First-principles data

DFT (r2SCAN) run on Mg2C3 (magnesium sesquicarbide) [#12], (100)-oriented surface, 18.6 Å thin film finished: ionization energy = 4.05 eV
HSE12 run on Mg2HgS3 [Fdd2], (010) surface, 18.2 Å film finished: ionization energy = 7.08 eV
DFT (r2SCAN) run on MgSnGe2O6(001) [#15], 10.7 Å thin film finished: ionization energy = 6.23 eV
hybrid DFT (HSE06) run on Mo3S5Te, sheet (remark: doubtful) finished: ionization energy = 5.62 eV
hybrid DFT (HSE06) run on Rb2LiAs(010) [#63], 20.5 Å thin film (remark: doubtful: the run may have ended in a false, metastable or unconverged electronic or spin state) finished: ionization energy = 2.59 eV
DFT (PBEsol) run on ordered Cd0.2Zn0.8Se0.4Te0.6(010) [#8], 6.3 Å thin film finished: ionization energy = 5.38 eV
r²SCAN+rVV10 run on BaOsF6 [R-3m], (11-20) surface, 11.3 Å film finished: ionization energy = 5.41 eV
HSE12s run on Mg2NF [I41/amd], (001) surface, 5.0 Å film finished: ionization energy = 4.43 eV
HISS run on NaO (sodium peroxide) [#71], (010)-oriented surface, 14.5 Å thin film finished: ionization energy = 5.44 eV
hybrid DFT (HSE06) run on Li2TlCl3 [Immm], (010) surface, 7.7 Å film finished: ionization energy = 6.98 eV
HSE12 run on ordered InP0.5As0.5(010) [#8], 4.2 Å thin film finished: ionization energy = 5.80 eV
hybrid DFT (HSE06) run on ScNbO4 [C2/m], (110) surface, 11.1 Å film finished: ionization energy = 7.99 eV
hybrid DFT (HSE06) run on Ca2GeP2(100) [#36], 7.6 Å thin film finished: ionization energy = 3.47 eV
DFT (PBEsol) run on Ca3HfZr2N6(100) [#12], 7.0 Å thin film finished: ionization energy = 3.25 eV
HSE06+D3 run on Cd2SnBr6 [C2/m], sheet, 1 layer finished: ionization energy = 6.94 eV
DFT (PBEsol) run on ordered PbSe0.5Te0.5(001) [#129], 12.6 Å thin film finished: ionization energy = 4.43 eV
r²SCAN+D4 run on Sr2NF (strontium nitride fluoride) [#227], (001)-oriented surface, 13.2 Å thin film finished: ionization energy = 2.51 eV
hybrid DFT (HSE06) run on Sr2Ca2Bi2S(100) [#139], 12.9 Å thin film finished: ionization energy = 3.25 eV
DFT (r2SCAN) run on ordered PbSnS1.5Te0.5(100) [#2], 6.9 Å thin film (remark: doubtful: the cells may differ in a second way, such as a distortion that only some of them made, so their differences needn't come from the stated change) finished: ionization energy = 4.84 eV
TASK run on ordered InTe0.5S0.5, neutral Te monovacancy in a sheet, 36-atom host supercell (remark: doubtful) finished: ionization energy = 5.99 eV
hybrid DFT (HSE06) run on Tl2CdGeS4(100) [#121], 11.5 Å thin film finished: ionization energy = 6.52 eV
vdW-DF3-opt2 run on avogadrite (potassium fluoroborate) [#62], (100)-oriented surface, 4.3 Å thin film finished: ionization energy = 9.00 eV
hybrid DFT (HSE06) run on BaNb2O6 (barium metaniobate) [#12], (010)-oriented surface, 7.8 Å thin film finished: ionization energy = 7.15 eV
DFT (r2SCAN) run on K2AgVCl6 [P-3m1], (10-10) surface, 17.8 Å film finished: ionization energy = 5.28 eV
hybrid DFT (HSE06) run on Li2ZnSiS4(100) [#82], 8.3 Å thin film finished: ionization energy = 6.94 eV
hybrid DFT (HSE06) run on Cu2CdSiS3Se(010) [#8], 11.6 Å thin film finished: ionization energy = 6.39 eV
HISS run on Pb5Se2Te3 [Immm], (100) surface, 8.9 Å film (remark: doubtful: the cells may differ in a second way, such as a distortion that only some of them made, so their differences needn't come from the stated change) finished: ionization energy = 5.10 eV
hybrid DFT (HSE06) run on Hf2TiSiC4(11-20) [#156], 8.5 Å thin film finished: ionization energy = 3.93 eV
N12 run on UO3 [P212121], (100) surface, 7.8 Å film finished: ionization energy = 7.07 eV
hybrid DFT (HSE06) run on alpha-lead dioxide(010) [#60], 8.9 Å thin film finished: ionization energy = 8.50 eV
hybrid DFT (HSE06) run on ZrMo2SiC4(11-20) [#156], 6.8 Å thin film finished: ionization energy = 4.14 eV
DFT (PBEsol) run on KAt [Fm-3m], (110) surface, 12.7 Å film finished: ionization energy = 5.09 eV